Simulation summary

[transition-state theory on HSE06//r2SCAN+rVV10 with r2SCAN+rVV10's prefactor] a single Ni adatom on monolayer 1T-PtS2 (remark: the same calculation in r2SCAN+rVV10 missed its lab check on barriers): rate constant k_hop(25 °C) per path, easiest direction = 2.7e+09 s⁻¹, rate constant k_hop(100 °C) per path, easiest direction = 1.1e+10 s⁻¹, rate constant k_hop(250 °C) per path, easiest direction = 5.7e+10 s⁻¹, rate constant k_hop(400 °C) per path, easiest direction = 1.4e+11 s⁻¹
[RPBE] grain boundary diffusion of Si along the Σ7 (321)[-111] symmetric tilt boundary in fcc Ir (remark: the same calculation in r2SCAN missed its lab check): segregation energy from the energetically most favorable site in bulk iridium (negative if exothermic) = -0.89 eV
[LC-ωPBE] a Si dangling bond (backed by three Si) near the interface of SiO2 on Si(001) (model 3), 0.8 Å into the Si from interface 2, total charge 0, reaction: Si• + H2O → Si-OH + H (remark: one path at one site in one model; the bonds that change differ from those named; the released atom ends up bonded, not free; the products have a lower arrangement; not checked against measurements): energy of the final state with respect to the neutral dangling bond plus free H2O = 0.33 eV
[binary-encounter-Bethe (BEB) theory on G0W0 levels//ωB97X-D3(BJ)] gaseous ScBr3, name: scandium tribromide (remark: not checked against measurements): maximum total electron ionization cross section σ_max = 16.2 Å², electron energy E_max at peak ionization cross section = 61 eV
[r2SCAN+rVV10] phenol adsorbed on Si(111), with one H on each top Si atom, coverage 0.87 per nm², intact: closest-contact distance between adsorbate H and surface H atoms not bonded to each other = 2.15 Å
[HSE06 ΔSCF] Si2N2O/Si(001) interface, Si atom (bonded to 2 O at 1.59 to 1.60 Å and 2 N at 1.65 to 1.83 Å; 2.8 Å from the defect's centre; 3.9 Å into the amorphous Si2N2O from the interface) at an O vacancy (charge +2; 2.8 Å into the amorphous Si2N2O from the interface) in a stack (remark: atoms' shifts narrowly missed their lab check; one small model of the interface; the frozen core made Si's shifts 12% too large in test molecules): ΔBE (Si 2p, same atom, with defect minus without) = 1.04 eV
[LC-ωPBE-D3(BJ)/SMD//B3LYP-D4] H3PO4-assisted aqueous-phase reaction Ge(GeH3)2(OH)-GeH3 + H2O (Ge–Ge cleavage, Ge cluster model), extra explicit H2O: 3, etchant: 1 mol/L, pathway: direct, no adduct (remark: this method missed its lab check; the change with temperature is unreliable; ωB97M-V's barriers for Ge and SiGe are far above those from measured etch rates): common logarithm of the transition-state theory (TST) rate per bond per second in 1 molar etchant at 80 °C = -11.7, common logarithm of the transition-state theory (TST) rate per bond per second in 1 molar etchant at 160 °C = -9.0
[r2SCAN+rVV10] amorphous SiO2 with 4.1 OH/nm², band of the bend of OH bonded to Si (mixed with the motion of the slab's own bonds; Si-O stretch of OH bonded to Si; one mode per cell) at the reacting site before the step O-H* + SiMe3(OEt) → O-SiMe3* + EtOH, 1.5 nm² per periodic cell (remark: not checked against measurements; one small patch, and a learned potential made the glass; less sure, as it couples to atoms that were held): infrared intensity I_⊥ (per cell, field perpendicular to the surface plane) = 69 km/mol
[PBEsol ΔSCF on r2SCAN+rVV10 geometries] bare θ-TaN(0001), ending in Ta, surface Ta atom (bonded to 3 N, and to 2 C, O and Mo of the adsorbate; level with the adsorbate-free surface's top heavy atom) beside reacted Mo(CO)6 (split into C5MoO5 (on Ta) and CO (on Ta)), coverage 1.12 per nm² (remark: its lab check passed, but had no case like this; the surface is metastable, as it has a lower form; its calibration, in a metal, may not carry over; other products may be lower): Ta 4f7/2 binding energy (referenced to the Fermi level, calibrated to one measured line) = 23.18 eV
[ωB97X-D3(BJ)] the gas-phase protolysis SiF2I2 + HI → SiFI3 + HF: entropy of reaction at 298 K and 1 bar = -8.5 J/(mol K), zero-point energy difference (products minus reactants) = 4.9 kJ mol⁻¹
[TASK] O vacancy with Mg in place of Hf beside it near the interface of monoclinic HfO2(001) on amorphous SiO2, interface 1, 0.7 Å deep in the monoclinic HfO2 (remark: one site in one model; shallow levels aren't counted): lowest-formation-energy charge state at the VBM of monoclinic HfO2 = 0.00 e, stable q for E_F = CBM of monoclinic HfO2 = -1 e
[rev-vdW-DF2] atomic fluorine incorporated interstitially just below the (111)-oriented Cu surface, weakest-bound of 3 F_ads per cell (5.9 nm⁻²) taken to its lowest-energy F_sub site ≤ 2.15 Å deep, the rest remaining F_ads (remark: this method missed its lab check on pure metals; a host atom moved far off its site; metastable, as a structure with another adatom moved lies lower): relative energy (on-surface fluorine taken as zero) = 2.23 eV